First-principles data

ScWFe [Imma]; r2SCAN meta-GGA; C11 312 GPa; C12 91.0 GPa; C13 114 GPa; C22 213 GPa; C23 88.5 GPa; C33 194 GPa
Fe2(C2O4)(HPO4)2·4H2O [P21/c]; r2SCAN+U+rVV10; mean Bader atomic volume of iron 7.6 Å^3; mean Bader atomic volume of hydrogen 1.7 Å^3; mean Bader atomic volume of carbon 4.6 Å^3; mean Bader atomic volume of phosphorus 2.8 Å^3; mean Bader atomic volume of oxygen 15.8 Å^3
monoclinic Ta10Nb [C2/m]; r2SCAN meta-GGA; Im ε_inter at ħω = 3 eV 15; Im ε_inter at ħω = 5 eV 16
triclinic MgAl2VO6 [P1]; r2SCAN+U; Curie temperature 5.8 K; magnetic transition temperature (MFA) 7.6 K; Curie–Weiss temperature 7.6 K; magnon band width 6.4 meV; spin-wave stiffness 16 meV Å²; micromagnetic exchange stiffness 0.07 pJ/m
monoclinic K2PtBr6 [C2/m]; r2SCAN with spin–orbit coupling; magnitude of the valence-band spin splitting 0.00 meV; valence-band spin-splitting coefficient α 0.00 eV Å; CB spin splitting 0.00 meV; k-linear conduction-band spin-splitting coefficient 0.00 eV Å
RuPd7Pt4 [P-3m1]; r2SCAN meta-GGA; ruthenium site moment -0.11 μ_B
rhombohedral CuNi6S8 [R-3]; r2SCAN meta-GGA; mean atoms-in-molecules (AIM) charge on Cu 0.60 e; mean atoms-in-molecules (AIM) charge on Ni 0.64 e; mean atoms-in-molecules (AIM) charge on S -0.56 e
triclinic C7H9AgF4O4S2 [P-1]; r2SCAN+rVV10; n-type DOS effective mass 9.7 m0; effective density of states in the conduction band at 300 K 7.6e+20 cm^-3; spacing of the two lowest CBs 0.02 eV; hole effective mass m_h* 4.3 m0; hole DOS effective mass 4.9 m0; effective density of states in the valence band at 300 K 2.7e+20 cm^-3
Tl2SiS3 [C2/m]; HSE06 hybrid DFT; calculated electronic band gap 2.50 eV; vs lab value: Tl2SiS3 (P-1): band gap = 2.6 eV
tetragonal Na4MnCl6F [I-4m2]; r2SCAN+U+rVV10 shifted to the HSE06 gap; index of refraction at 589 nm for light polarized perpendicular to the c-axis 1.72; n_c(589 nm) 2.06
CaLaMg4Ir2 [Amm2]; r2SCAN meta-GGA; atomic volume 22.6 Å³/atom
ordered inverse spinel Zn2SnO4 [P4_122], 119Sn Mössbauer spectrum; r2SCAN meta-GGA; isomer shift (IS) at the Sn site relative to CaSnO3 or SnO2 0.23 mm/s; ΔE_Q(Sn) -0.28 mm/s; EFG V_zz (Sn) 3.02 ×10²¹ V/m²; tin electric field gradient (EFG) asymmetry parameter 0.85
orthorhombic Y2Sc3Ge4 [Pnma]; r2SCAN meta-GGA; minimum scandium–germanium bond distance d_min 2.72 Å; shortest Ge–Ge distance 2.74 Å; minimum yttrium–germanium bond distance d_min 2.91 Å
La2ZnAs4 [I-4m2]; r2SCAN meta-GGA; magnitude of C_Q(Zn) 0.312 MHz; highest NQR transition frequency for Zn 0.094 MHz
trigonal Ba3Pd2Ag2Zn4 [P-3m1]; r2SCAN meta-GGA; ρλ along the worst axis 43.6 ×10⁻¹⁶ Ω m²
orthorhombic HfRhAu2 [Pmmn]; r2SCAN meta-GGA; C11 304 GPa; C12 129 GPa; C13 133 GPa; C22 335 GPa; C23 137 GPa; C33 279 GPa
trigonal NaCaMnBr6 [P312]; r2SCAN+U+rVV10; density of states at the Fermi level 0.74 per eV per atom
monoclinic YCr4Cm3O12 [Pm]; r2SCAN+U; Cm 5f electron count per atom (filled states) 7.1; centroid of the occupied Cm 5f PDOS (VBM set to zero) -1.22 eV; electron occupation of the 2p subshell per oxygen atom 4.9; occupied O 2p band center relative to the valence band maximum -3.38 eV
orthorhombic V5Mn6Al [Immm]; r2SCAN meta-GGA; calculated electronic band gap 0.00 eV
triclinic C15H21NO2 [P-1]; r2SCAN+rVV10; minimum hydrogen–oxygen bond distance d_min 0.99 Å; minimum hydrogen–nitrogen bond distance d_min 1.01 Å; minimum carbon–hydrogen bond distance d_min 1.08 Å; minimum carbon–oxygen bond distance d_min 1.24 Å; shortest C–C distance 1.39 Å
tetragonal ZrCuSn2 [P4/nmm]; r2SCAN meta-GGA; electron occupation of the 5p subshell per tin atom 2.9; occupied Sn 5p band center relative to the Fermi level -3.13 eV
tetragonal LaNiZn2Ga [P4/mmm]; r2SCAN meta-GGA; ρλ along the worst axis 33.4 ×10⁻¹⁶ Ω m²
tetragonal LaMgPt2Al [I-4m2]; r2SCAN meta-GGA; reflectivity at 450 nm 36 %; reflectivity at 550 nm 56 %; reflectivity at 633 nm 63 %; reflectivity at 650 nm 64 %
tetragonal Sr2Pd5P2 [P4/mmm]; r2SCAN meta-GGA; electron occupation of the 4d subshell per palladium atom 9.4; occupied Pd 4d band center relative to the Fermi level -2.92 eV; electron occupation of the 3p subshell per phosphorus atom 3.8; occupied P 3p band center relative to the Fermi level -4.24 eV
tetragonal RbF2 [I4/mmm]; r2SCAN shifted to the HSE06 gap; RI (long-wavelength limit) 1.50; ion-clamped dielectric constant 2.24; index of refraction at 589 nm 1.52; optical birefringence (λ → ∞) 0.358; optical birefringence at 589 nm 0.413; photon energy at which the direct absorption coefficient reaches 1 μm⁻¹ 4.42 eV
CeRh2Ge2 [I4/mmm]; r2SCAN meta-GGA; EFG V_zz (Rh) -2.75 ×10²¹ V/m²; rhodium electric field gradient (EFG) asymmetry parameter 0.00; EFG V_zz (Ge) 5.35 ×10²¹ V/m²; germanium electric field gradient (EFG) asymmetry parameter 0.00; magnitude of C_Q(Ge) 25.4 MHz; highest NQR transition frequency for Ge 4.23 MHz
tetragonal Ba2CaAg3Sb4 [P-4m2]; r2SCAN+rVV10; minimum silver–antimony bond distance d_min 2.75 Å; minimum calcium–antimony bond distance d_min 3.02 Å; minimum barium–silver bond distance d_min 3.69 Å
Ca5Mg4In [P4/mmm]; r2SCAN meta-GGA; ρλ along the worst axis 15.4 ×10⁻¹⁶ Ω m²
RbCu2(SO4)2(OH)·H2O [Cm]; r2SCAN meta-GGA; b-axis hole mass m_h,b 5.3 m0; effective mass of holes at 8° to the a-axis 6.0 m0
monoclinic KLiCN2 [P2/c]; r2SCAN meta-GGA; mean Bader atomic volume of potassium 20.1 Å^3; mean Bader atomic volume of lithium 3.3 Å^3; mean Bader atomic volume of carbon 6.3 Å^3; mean Bader atomic volume of nitrogen 19.5 Å^3
LaNiIrGe2 [P4/nmm]; r2SCAN meta-GGA; ω_p 3.76 eV; root-mean-square Fermi velocity 5.09 ×10⁵ m/s; interconnect figure of merit ρλ 18.2 ×10⁻¹⁶ Ω m²; lowest plasma frequency ω_p 2.11 eV; largest principal value of ω_p 4.36 eV; electrical resistivity times electron mean free path (ρ·λ) for transport along the best axis 13.5 ×10⁻¹⁶ Ω m²
orthorhombic HfZnGaAl [Pmmm]; r2SCAN meta-GGA; minimum hafnium–gallium bond distance d_min 2.83 Å; minimum zinc–aluminum bond distance d_min 2.83 Å